| Formula | Symmetry | System | Theory | Remark | Result |
|---|---|---|---|---|---|
| CH2OH(ads) on Mo(321) | - | - | rev-vdW-DF2 | - | shortest bond from adsorbate C to surface Mo 2.35 Å; shortest bond from adsorbate O to surface Mo 2.18 Å; longest C-H bond length within the adsorbate 1.11 Å; C-O bond length within the adsorbate 1.48 Å; O-H bond length within the adsorbate 0.99 Å |
| amorphous TiO2 with 4.1×10¹⁴ OH/cm² | - | full inhibitor layer of 3-hexyne (bound by hexyne + H* → C6H11*), 1.46 nm² supercell, coverage of 2.7 molecules/nm² | r2SCAN+rVV10 | one patch of a glass that a learned potential made; sensitive to the site | diameter of the widest opening once the most weakly held molecule is removed 5.2 Å; fraction of the surface covered by the molecules' van der Waals spheres 0.89; diameter of the widest opening 1.6 Å; mean height of the molecules' top atoms above the surface 3.6 Å |
| silylated SiO2 (α-cristobalite, (101) face) with 2.4 –OSi(CH₃)₃ and 2.4 residual OH per nm² | - | Cl atom (bonded to Al; one of 3 alike) of intact adsorbed AlCl3, surface coverage 0.61 nm⁻² | PBEsol ΔSCF on r2SCAN+rVV10 geometries | not checked against measurements; one of several forms of this termination | core-level Cl 2p3/2 binding-energy shift (relative to Cl bonded to Al in gaseous AlCl3) -2.30 eV |
| rutile tin dioxide | P42/mnm, no. 136 | defect pair of Ga on the Sn site and Ta on the Sn site, charge 0, atom: Ga with 6 O at 1.97 to 2.16 Å, part of the defect | r2SCAN ΔSCF | such values missed their lab check, which had only other elements | core-level Ga 2p binding-energy shift (relative to Ga on Sn's site at charge -1) 0.74 eV; initial-state part of the Ga 2p shift (relative to Ga on Sn's site at charge -1) 0.78 eV; final-state (screening) part of the Ga 2p shift (relative to Ga on Sn's site at charge -1) -0.04 eV |
| magnesium-doped Hf0.5Zr0.5O2 in the polar Pca2_1 phase, Mg on 3.12% of cation sites with compensating V_O on 1.56% of O sites | - | (001) film, -2% biaxial strain, Zr16Hf15MgO63 SQS cell, homogeneous polarization switching via the tetragonal phase | r2SCAN+rVV10 | not checked against measurements | switching barrier 51.4 meV per formula unit; energy of the reversed state relative to the start, with the dopants left in place 12.8 meV per formula unit; spontaneous polarization (half the charge switched along c) 55.5 μC/cm² |
| β-Si3N4(0001) with 6.0 NH2 and 6.0 NH per nm² | - | etch step (*N)SiF3 + HCOOH(g) → *NH + SiF3(OCHO)(g) (HCOOH breaking the last Si-N back bond; once the site has reacted with 2 HF), 1.50 nm² cell | ωB97M-V//r2SCAN+rVV10 | not checked against measurements | adsorption energy before reaction (negative if bound) -0.66 eV; reaction energy (from the separated reactants to the separated products) -0.02 eV; reaction energy (from the separated reactants to the adsorbed products, before desorption) -0.68 eV; desorption energy of the gaseous product 0.66 eV |
| amorphous InGaZnO4 cooled from the melt at 3 K/ps | - | In atom (bonded to 5 O; to 4 O without the defect; 3.44 Å from the defect) at an O vacancy (charge +2; the missing O was bonded to 2 Ga and 2 Zn; nearest metals Ga at 2.1 Å, Zn at 2.2 Å, Zn at 2.3 Å, Ga at 2.3 Å and In at 3.4 Å) | HSE06 on r2SCAN geometries | such values missed their lab check, which had only other elements; a learned potential made the glass | quadrupole coupling C_Q of ¹¹⁵In -281 MHz |
| HF adsorbed on fluorinated MgO(111), with 13.1 bridging F per nm² | - | intact molecule, surface coverage 1.09 nm^-2 | rev-vdW-DF2//r2SCAN+rVV10 | not checked against measurements | adsorption energy (negative if bound) -0.12 eV |
| bare Ru(0001) | - | gain peak (mostly the umbrella of CH3 bonded to N) in the infrared difference spectrum (after less before, reacting groups only, field normal to the surface, 20 cm-1 line width) of the step Hf(NMe2)4 → Hf(NMe2)3* + NMe2*, 1.0 nm² cell | r2SCAN+rVV10 | not checked against measurements; the product may have lower forms | infrared intensity gained (per cell, as that of one line of the same height) 1.8 km/mol |
| Se-site-doped 2H-WSe2 (P63/mmc) with an atomic ratio As/(Se + As) of 2.08% (6.7×10²⁰ cm⁻³) | - | bulk layered host at its undoped r2SCAN+rVV10 lattice constants, regularly spaced neutral dopants, without spin-orbit effects | HSE06 on r2SCAN+rVV10 geometries | this method missed its lab check | optical effective mass (undoped host with as many holes in rigid bands) 0.778 m_e; unscreened plasma energy (undoped host with as many holes in rigid bands) 1.09 eV |
| reaction in which aqueous acid, as H3O⁺, hydrolyzes the Ta–N bond of a TaO(OH)2-NHTaO(OH)2 cluster mimicking an oxidized tantalum nitride surface | - | 1 M etchant, +3 explicit H2O, hydrolytic cleavage | ωB97M-V/C-PCM//B3LYP-D4 | this method missed its lab check; the metal has fewer neighbors than in many solids, so may react far more easily than its film; the metal may hold too few waters; ωB97M-V's barriers on metals are below measured ones; forms with a further bridge, which can be much lower, were left out | Gibbs energy barrier at 25 °C (largest rise from the reactants or any minimum reached first) 50.0 kJ/mol; log10 of the Eyring rate per bond in s⁻¹ (25 °C, 1 mol/L of etchant) 4.0 |
| Al vacancy on the Al-terminated (111) surface of CsCl-type RhAl | - | non-reconstructed surface, lowest-γ termination | RPBE + transition-state theory with r2SCAN vibrations | the same calculation in r2SCAN missed its lab check on pure metals' adatoms; this ideal face wouldn't be stable in equilibrium | log10 of the defect's own diffusion coefficient in cm²/s at 300 °C -12.5; log10 of the surface mass-transport diffusivity δD in cm³/s at 100 °C (stoichiometric crystal) -32.7; log10 of the surface mass-transport diffusivity δD in cm³/s at 300 °C (stoichiometric crystal) -24.6; log10 of the surface mass-transport diffusivity δD in cm³/s at 400 °C (stoichiometric crystal) -22.3 |